TiTa2Ru4Al, (110) thin film, about 9 Å thick, with Ga for the outermost Al by DFT (LDA) => work function 4.54 eV
SbSeO (C2), sheet, 1 layer by rev-vdW-DF2 => calculated smallest direct gap 1.374 eV
ZrSe2 (#227) by DFT (r2SCAN) => density 5.175 g/cm³, mean distance to the nearest neighbour 2.700 Å, lattice constant a 10.86 Å, mean distance from Se to its 3 nearest neighbours 2.700 Å [measured: ZrSe2 (hexagonal, P-3m1): density 5.48 g/cm³]
ordered In0.25Ga0.5Al0.25As (#12), neutral As-on-Ga antisite (As(Ga)), 32-atom cell, from the pure elements by DFT (PBEsol) => defect formation energy 0.38 eV